Within DFT (PBEsol), a neutral Te interstitial in Sn2BaTe3 in Pmc21 (24-atom supercell, referenced to the pure elements) is found to have an E_form of 0.96 eV.

Within r2SCAN+rVV10, a neutral Pd vacancy defect (12-fold site) in Pd5YCaSi2 in P4/mmm (36-atom supercell, referenced to the pure elements) is found to have an E_form of 1.82 eV.

A neutral Pt vacancy defect in Ni5Pt2Fe2Mn in C2/m (30-atom supercell, referenced to the pure elements) was studied in WC (remark: doubtful: it includes the strain energy of another functional's geometry), where its E_form equals 2.56 eV.

A neutral Ti interstitial in ordered Zr0.25Ti0.75O2 in P-4m2 (48-atom supercell, referenced to the pure elements) was studied in r2SCAN meta-GGA (remark: doubtful), where its E_form equals 0.04 eV.

A neutral Mo vacancy defect (next to 6 Se) in ordered W0.25Mo0.75Se1.75Te0.25 in Pm (24-atom supercell, referenced to the pure elements) was studied in MACE-MPA-0 (machine-learned potential) (remark: doubtful: it includes the strain energy of another functional's geometry), where its E_form equals 3.62 eV.

A neutral Cu interstitial in Sn3Ge2Si3 in Pmm2 (32-atom cell, from the pure elements) was studied in r2SCAN meta-GGA, where its E_form equals 1.54 eV.

A neutral Rh interstitial in SrRhGa6 in P4/mmm (32-atom cell, from the pure elements) was studied in HSE06 hybrid DFT (remark: doubtful: it includes the strain energy of another functional's geometry), where its E_form equals -0.86 eV.

Within r2SCAN meta-GGA, a neutral O vacancy defect (site 2 of 2) in Ni2CuGeO6 in R3 (40-atom supercell, referenced to the pure elements) (remark: doubtful) is found to have an E_form of 1.90 eV.

Neutral Ru on the Y site (12-fold site) in Ga2RuY6 in P31m (27-atom supercell, referenced to the pure elements) was studied in SevenNet-0 (machine-learned potential) (remark: doubtful: it relaxed to a cell whose proportions differ from the given one's by over 8%), where its E_form equals 0.61 eV.

Within r2SCAN meta-GGA, a neutral Sn interstitial in SnNa2Br4 in Cmmm (28-atom supercell, referenced to the pure elements) is found to have an E_form of 2.14 eV.

A neutral N vacancy defect (site 3 of 4) in W3V2CN4 in P3m1 (40-atom supercell, referenced to the pure elements) was studied in r2SCAN meta-GGA, where its E_form equals 0.23 eV.

Within r2SCAN meta-GGA, a neutral Mo vacancy defect in MoW2Nb2Ta in Amm2 (24-atom supercell, referenced to the pure elements) is found to have an E_form of 3.82 eV.

Within DFT (PBEsol), the neutral O interstitial in AuAg3S2 in C2/c (24-atom supercell, referenced to the pure elements) is found to have an E_form of -0.05 eV.

A neutral Au vacancy defect in Sn4AgAuPd2 in P-3m1 (32-atom supercell, referenced to the pure elements) was studied in r2SCAN meta-GGA, where its E_form equals 1.07 eV.

Within DFT (PBEsol), a neutral Ga vacancy defect (site 1 of 2) in Al3Ga4As7 in R3 (56-atom supercell, referenced to the pure elements) (remark: doubtful) is found to have an E_form of 3.43 eV.

Within r2SCAN+SOC, a neutral Cu-on-Au antisite (next to 1 Cu, 1 Ni and 6 Sn) in Ni2Au3CuSn6 in P-3m1 (36-atom cell, from the pure elements) is found to have an E_form of 0.49 eV.